First-principles data

1. hexagonal cadmium telluride(101̄0) slab, 12.1 Å thin film: PW91 valence band maximum below the vacuum level 5.36 eV; vs measured: CdTe (F-43m): ionisation energy 5.9 eV (photoemission threshold)
2. SrCa₂F₆ [I4/mmm], In substitutional on Ca, 25% In doping: r²SCAN cell length a 3.950 Å, cell length c 16.82 Å, average of the 8 shortest interatomic distances from the doping site 2.432 Å, ΔV_atom/V_atom 1.771 %
3. In₂Ga₂As₃Sb [Pm]: PET-MAD-S 1.6 (machine-learned potential) bulk modulus B0 54 GPa
4. Ge₂Bi₃SbTe₈ [Pm], 2D sheet, 1L: rev-vdW-DF2 electron affinity χ 4.37 eV
5. zirconium titanate [P2₁/m]: MACE-MPA-0 (machine-learned potential) mean atomic volume 11.4 Å³/atom
6. SnSSe [P3m1], 2D sheet, layer count 2: PBE+D3(BJ) cleaving energy 0.37 J/m^2
7. SnSi₂Ge₃N₈ [Pm]: GGA-PBEsol (remark: doubtful) ΔEf -0.36 eV atom⁻¹
8. AgCuIn₄, (100) thin film, ca. 10 Å thick: PW91 vacuum work function 3.99 eV
9. Na₃MnCPO₇ [P2₁/m]: GGA-PBEsol highest spin moment of any atom 4.375 Bohr magnetons
10. mercury sulfide(101̄0) slab [P6₃mc], 10.8 Å thin film: GGA-PBE electron affinity χ 4.93 eV
11. Al₄P₃As(112̄0) slab [R3m], 9.8 Å thin film: LDA valence band maximum below the vacuum level 5.68 eV
12. CsKSnCl₆(110) slab [F4̄3m], 3.7 Å thin film: GGA-PBE electron affinity χ 4.07 eV